Calculations on tetragonal (P42/nmc) ZrO2 with Y on 3.12% of the cation sites, Gd on 3.12% of the cation sites and compensating vacancies on 1.56% of the O sites (stress-free, one quasi-random Zr30YGdO63 cell) with HSE06 on r²SCAN+rVV10 geometries (remark: not checked against measurements; 4f levels left out) yield a calculated electronic band gap (counting any defect levels) of 5.7 eV. Calculations on substitutional F on the O site neighboring substitutional C on the O site in ordered Hf0.5Zr0.5O2 in Pc (polar orthorhombic phase, Hf and Zr in alternate (001) planes, charge -2, spin 1/2, on the O site with 1 Hf and 2 Zr at a mean 2.11 Å and the O site with 2 Hf and 2 Zr at a mean 2.19 Å, about C1 symmetry, nucleus: Hf with 7 O at 2.05 to 2.26 Å, 3.23 Å from the atom with the most spin) with PBEsol on HSE06 geometries yield a Voronoi spin population of the atom of 0.083 electrons.